{"formula": "TaNbB4", "sg": "P6/mmm", "case": "(11-24) surface", "xc": "DFT-r2SCAN", "surface energy [J/m²]": 1.95}
{"formula": "TiTa5W5B2", "sg": "Amm2", "case": "(001) surface", "xc": "DFT-r2SCAN", "surface energy [J/m²]": 3.52}
{"formula": "Ba2Sr2AsPH2 (100)", "sg": "P21", "xc": "r2SCAN+rVV10", "surface energy [J/m²]": 0.70}
{"formula": "CsMoOBr2F3", "sg": "C2/m", "case": "(010) surface", "xc": "r2SCAN+rVV10", "remark": "perhaps lowered by a distortion", "surface energy [J/m²]": 0.11}
{"formula": "Cs2Bi2V2WO12 (110)", "sg": "C2/c", "xc": "DFT-r2SCAN", "remark": "perhaps lowered by a distortion", "surface energy [J/m²]": 0.33}
{"formula": "Be5O5H (110)", "sg": "Cm", "xc": "DFT-r2SCAN", "surface energy [J/m²]": 0.67}
{"formula": "LaGa(BO3)2 (10-14)", "sg": "R-3", "xc": "DFT-r2SCAN", "surface energy [J/m²]": 0.69}
{"formula": "ordered Cd0.5Zn0.5Sb0.5As0.5 (001)", "sg": "Pca21", "xc": "DFT-r2SCAN", "surface energy [J/m²]": 0.43}
{"formula": "KCaH3 (001)", "sg": "Pnma", "xc": "DFT-r2SCAN", "surface energy [J/m²]": 0.49}
{"formula": "CoNi2Be3", "sg": "P-3m1", "case": "(01-12) surface, no spin", "xc": "DFT-r2SCAN", "surface energy [J/m²]": 2.93}
{"formula": "KNaAl2Sb8", "sg": "Pm", "case": "(102) surface", "xc": "r2SCAN+rVV10", "surface energy [J/m²]": 0.55}
{"formula": "Li2CdSiTe4 (112)", "sg": "I-4", "xc": "DFT-r2SCAN", "surface energy [J/m²]": 0.38}
{"formula": "Ga3AsS3 (20-1)", "sg": "Cm", "xc": "r2SCAN+rVV10", "remark": "may be polar", "surface energy [J/m²]": 0.77}
{"formula": "Ta7Mo2Ga3", "sg": "P42/mmc", "case": "(116) surface", "xc": "DFT-r2SCAN", "surface energy [J/m²]": 2.33}
{"formula": "half-Heusler zirconium nickel stannide (331)", "sg": "F-43m", "case": "spin-paired calculation", "xc": "DFT-r2SCAN", "remark": "may be polar", "surface energy [J/m²]": 2.08}
{"formula": "ordered Ba0.5Ca0.5Ag2 (10-13)", "sg": "P6/mmm", "xc": "DFT-r2SCAN", "surface energy [J/m²]": 0.66}